Computed values

4H-silicon carbide in P6_3mc, B_C-Be_Si complex, 4H polytype, charge -2, spin 1/2, on the hexagonal site of Si and the quasi-cubic site of C, about Cs symmetry, nucleus: Si with 3 C at 1.89 to 1.91 Å and 1 B at 1.91 Å, 1.91 Å from the atom with the most spin / PBEsol on HSE06 geometries (remark: the isotropic part lacks core polarization) / ²⁹Si Fermi contact term 17.0 MHz / ²⁹Si dipolar hyperfine coupling T (A∥ = a_iso + 2T) 0.66 MHz